Simulation summary

r2SCAN meta-GGA predicts that a (110)-oriented PdSn2 surface (space group Cmce, No. 64) has a γ_surf of 0.61 J/m2.